Formula, Space group, Case, Method, Remark, Result
B4Ge, R-3m, -, vdW-DF2, -, density of states N(E) averaged over approximately EF ± 0.4 eV 0.019 states/eV per atom
Hf2NbO8Ti, P2, -0.75% uniaxial strain along [010], r²SCAN, "doubtful: the average over energy may be far from the value at the Fermi level itself, and can even change the other way", density of states N(E) averaged over approximately EF ± 0.4 eV 0.235 states/eV per atom; spin polarisation in the vicinity of the Fermi level 81.06 %
HfN6Nb5, P-6m2, -1.2% uniaxial strain along [11-20], optB86b-vdW, -, density of states N(E) averaged over approximately EF ± 0.4 eV 0.236 states/eV per atom
Al8CuMo2Ni, P4/mmm, -2.4% biaxial strain in the (100) plane, PBEsol, -, density of states N(E) averaged over approximately EF ± 0.4 eV 0.207 states/eV per atom; E_strain 13.51 meV atom⁻¹; mean in-plane stress (negative in compression) -5.275 GPa